Computed values

Compound; Symmetry; Case; Method; Remark; Result; experimental value
Zr5Ni2; P-1, triclinic; -; r²SCAN+SOC; -; density of states within about 0.4 eV of the Fermi level 1.064 states/eV per atom; -
SnPtO4; Cmmm, orthorhombic; (010) surface, 6.6 Å thick; r²SCAN+D3(BJ)-ATM; -; surface energy 1.34 J/m²; -
α-CsReO4; I41/amd; (001) surface, 11.0 Å film; PBEsol; -; ionization potential 7.45 eV; -
SrSnS2; P21/m, monoclinic; -; PBEsol; -; computed smallest direct gap 0.593 eV; -
BaTaRuAs2; I-4m2, tetragonal; substitutional Si impurity at the As site, 1 of 10 replaced; r2SCAN; -; density of states within about 0.4 eV of the Fermi level 0.451 states/eV per atom; -
Sn3Ge5Si4; Cm, monoclinic; neutral vacancy on the Ge sublattice (site 3 of 5), relative to the pure elements, supercell of 36 atoms; vdW-DF3-opt1; doubtful: it includes the strain energy of another functional's geometry; defect formation energy 1.43 eV; -
TiTa2Si5Ge; C2, monoclinic; -; PBEsol+DMFT; -; computed band gap 0.00 eV; -
CsNiBr3 (cesium nickel tribromide); P63/mmc, hexagonal; neutral H interstitial defect, 30-site supercell; LDA; -; "net spin moment of the cell 11 μB; largest spin moment on one atom 1.323 μB"; -
V3W3Mo; P-1, triclinic; -; LDA; -; density of states within about 0.4 eV of the Fermi level 0.750 states/eV per atom; -
KLi2LuSb2; P-3m1; (11-20) surface, 11.5 Å film; r²SCAN+rVV10+SOC; doubtful: it includes the strain energy of another functional's geometry; surface energy 0.60 J/m²; -
ScNbCo2; P4/mmm, tetragonal; (110) surface, 6.4 Å thick; r2SCAN; doubtful: it includes the strain energy of another functional's geometry; surface energy 2.03 J/m²; -
Al4CO4 (aluminum tetraoxycarbide); Cmc21, orthorhombic; substitutional Re impurity at the Al site (site 3 of 3), 1 of 16 replaced; r²SCAN+D3(BJ)-ATM; doubtful; computed widest gap near the Fermi level 1.335 eV; -
La2Ni2Ga; P4/mbm, tetragonal; (100) surface, 3.6 Å thick; r²SCAN+rVV10; -; work function 2.43 eV; -
Ti3Pt2Ga; P4/mmm, tetragonal; neutral vacancy on the Ga sublattice, 24-site supercell; r²SCAN+SOC; -; density of states within about 0.4 eV of the Fermi level 0.973 states/eV per atom; -
Si5C3; P3m1; (11-20) surface, 6.3 Å film; PBEsol; -; ionization potential 4.67 eV; -
AgCuSnTe3; P21/m, monoclinic; (010) surface, 8.6 Å thick; r2SCAN; -; work function 4.95 eV; -
ScNiNO; Pmmm, orthorhombic; neutral O interstitial, relative to the pure elements, supercell of 32 atoms; r2SCAN; -; defect formation energy 0.85 eV; -
Mg3RhPt2In3; P31m, trigonal; neutral In antisite on the Pt site, relative to the pure elements, supercell of 54 atoms; PBEsol; -; defect formation energy 1.12 eV; -
RhB (rhodium monoboride); P63/mmc, hexagonal; (10-10) surface, 8.7 Å thick; r2SCAN; -; work function 4.29 eV; -
α-titanium; P63/mmc, hexagonal; (10-11) surface, 19.8 Å thick; TASK; -; work function 3.32 eV; Ti (P63/mmc): work function 4.33 eV (approximate)
Mg4ZrTi3O12; P-1, triclinic; -; optPBE-vdW; -; computed band gap 2.38 eV; -
InGa4P4As; R3m; -; PBEsol; without LO-TO splitting; top optical phonon 375 cm⁻¹; -
In2Al2AsSb3; P1, triclinic; neutral As interstitial, relative to the pure elements, supercell of 32 atoms; r2SCAN; -; defect formation energy 1.86 eV; -
Ba3Cu2Fe2O5Se2; Fmmm, orthorhombic; substitutional Mg impurity at the Cu site, 1 of 4 replaced; r²SCAN+rVV10; not the ground state; "density of states within about 0.4 eV of the Fermi level 0.176 states/eV per atom; spin polarisation near the Fermi level -75.79 %; net spin moment of the cell 18.84 μB; largest spin moment on one atom 3.775 μB"; -
Pt2MgGa2; Cm; -; HSE12s+SOC; -; computed band gap 0.00 eV; -
La8SiGe5; I-4, tetragonal; neutral N interstitial defect, relative to the pure elements, supercell of 28 atoms; LDA; doubtful: it includes the strain energy of another functional's geometry; defect formation energy -1.81 eV; -
In3GaAl2P6; Pm, monoclinic; neutral vacancy on the Al sublattice (site 2 of 2), 24-site supercell; r2SCAN; -; "mean outward shift of the defect site's first shell of neighbours -0.047 Å; largest shift of a host atom 0.315 Å"; -
AlVO4; Pnc2; neutral O vacancy (next to 1 Al and 1 V), 24-atom cell; DD-RSH-CAM; -; "computed widest gap near the Fermi level 3.879 eV; computed gap between filled and empty levels 3.879 eV; net spin moment of the cell 2 μB; largest spin moment on one atom 1.020 μB"; -
Ti2FeCoSb2; I-42d, tetragonal; (110) surface, 4.1 Å thick; PBEsol+DMFT; -; "largest lasting moment of a d shell in the paramagnet 0.750 μB; largest instantaneous moment of a d shell 1.791 μB; mass enhancement of the quasiparticles 1.882"; -
NbMo2; I4/mmm, tetragonal; (110) surface, 9.0 Å thick; r2SCAN; -; work function 4.42 eV; -
gamma′-Cu3Al; -; substitutional Bi impurity at the Al site, 1 of 8 replaced; MACE-MPA-0 (machine-learned potential); -; substitution energy 2.24 eV; -
In5Ga2P7; R3m, rhombohedral; substitutional Al impurity at the Ga site (site 2 of 2), 1 of 6 replaced; HSE06; -; "computed widest gap near the Fermi level 1.467 eV; computed gap between filled and empty levels 1.467 eV"; -